[scalar-relativistic r2SCAN] an isolated pair of neutral Be and Sb atoms, lowest electronic state found, spin-unrestricted: net number of unpaired spins (0.9 Å apart) = 1, net number of unpaired spins (1 Å apart) = 1, net number of unpaired spins (1.1 Å apart) = 1, net number of unpaired spins (1.2 Å apart) = 1, net number of unpaired spins (1.3 Å apart) = 1, net number of unpaired spins (1.4 Å apart) = 1
[scalar-relativistic Hartree-Fock] free pair of neutral aluminum and rhenium atoms, lowest electronic state found, spin-unrestricted (remark: unlike r2SCAN's): net number of unpaired spins (1.1 Å apart) = 2, net number of unpaired spins (1.3 Å apart) = 4